First-principles data

When SrZnC2O6 [P-4n2, tetragonal] is calculated with r²SCAN, the lattice mismatch strain on Ge(001) (best symmetry-preserving match) is 0.9 %.